## single-silanol α-cristobalite SiO$_{2}$(101) (4.9 nm⁻²) dosed with 2.5 nm⁻² HCl, one impact of a neutral 25 eV Ar atom, incident along the normal, aimed at a point 0.1 Å from the highest Si atom, on a line that passes 1.16 Å from H 0.5 Å above the top and 0.81 Å from O 0.1 Å below the top, slab at 0 K, at the moment of the greatest force on the projectile
PBEsol on r²SCAN geometries results
remark: not checked against measurements; one trajectory, not a mean
PE vs. resting slab + distant projectile: 6.70 eV

## (100) face of TiN with no adsorbed species, one impact of a neutral 50 eV Ar atom, normal incidence, impact line 1.08 Å from a top N atom and 1.12 Å from a Ti atom 0.2 Å below the top, slab at 0 K, at peak force on the projectile
RPBE on r²SCAN geometries results
remark: not checked against measurements; one trajectory, not a mean
PE vs. resting slab + distant projectile: 23.69 eV

## fluorinated monoclinic HfO$_{2}$($\bar{1}$11) surface with 18.3 F atoms per nm², one impact of a neutral 5 eV O atom, perpendicular incidence, path 1.14 Å from F lying 1.0 Å above the top and 1.30 Å from Hf lying 0.5 Å below the top, slab temperature 0 K, at the time of largest force on the projectile
RPBE on r²SCAN geometries results
remark: not checked against measurements; one trajectory, not a mean
PE vs. resting slab + distant projectile: 3.21 eV

## pristine Cu(111), one impact of a neutral 50 eV Ar atom, incidence angle 75° from the surface normal, impact parameters 1.68 and 0.98 Å to two top-layer Cu atoms, slab at 0 K, at peak force on the projectile
r²SCAN+rVV10 on r²SCAN geometries results
remark: not checked against measurements; one trajectory, not a mean
PE vs. resting slab + distant projectile: 4.05 eV

## pristine W(110), one impact of a neutral 25 eV O atom, perpendicular impact, aimed 0.87 Å laterally from a surface W at the very top and 0.84 Å from a deeper W 2.1 Å beneath the top, 0 K slab, at the instant of greatest force on the projectile
r²SCAN+rVV10 on r²SCAN geometries results
remark: not checked against measurements; one trajectory, not a mean
PE vs. resting slab + distant projectile: 10.28 eV

## rearranged form of bare β-Si3N4(0001), one impact of a neutral 50 eV Ar atom, incident at 75° from the normal, on a line that passes 1.55 Å from N 0.5 Å below the top and 1.64 Å from Si 0.9 Å below the top, slab at 0 K, at the moment of the greatest force on the projectile
RPBE on r²SCAN geometries results
remark: not checked against measurements; one trajectory, not a mean
PE vs. resting slab + distant projectile: 5.39 eV

## bare Si(100), with buckled dimers (p(2×2)), one impact of a neutral 25 eV F atom, incident along the normal, on a line that passes 1.79 Å from Si at the top and 0.84 Å from Si 1.4 Å below the top, slab at 0 K, at the moment of the greatest force on the projectile
r2SCAN results
remark: not checked against measurements; one trajectory, not a mean
PE vs. resting slab + distant projectile: 5.19 eV

## 1L-WS$_{2}$, one impact of a neutral 15 eV Ar atom, normal incidence, aimed at a point 0.1 Å from the middle of the widest gap between the top atoms, trajectory passing 1.73 Å and 1.87 Å from two topmost S atoms, slab at 0 K, at peak force on the projectile
PBEsol on r²SCAN geometries results
remark: not checked against measurements; one trajectory, not a mean
PE vs. resting slab + distant projectile: 7.72 eV

## bare Si0.5Ge0.5(100), with buckled dimers (p(2×2)), one impact of a neutral 50 eV Ar atom, incident along the normal, aimed at a point 0.1 Å from the highest atom, which is Ge, on a line that passes 0.09 Å from Ge at the top and 1.84 Å from Ge 1.7 Å below the top, slab at 0 K, at the moment of the greatest force on the projectile
r2SCAN results
remark: not checked against measurements; one trajectory, not a mean
PE vs. resting slab + distant projectile: 31.35 eV

## reconstructed amorphous Al$_{2}$O$_{3}$ with F, one impact of a neutral 25 eV Ar atom, perpendicular incidence, path 1.32 Å from F lying 0.7 Å above the top and 1.45 Å from Al lying 0.5 Å below the top, slab temperature 0 K, at the time of largest force on the projectile
PBEsol on r²SCAN geometries results
remark: not checked against measurements; one trajectory, not a mean; a learned potential made the glass
PE vs. resting slab + distant projectile: 7.49 eV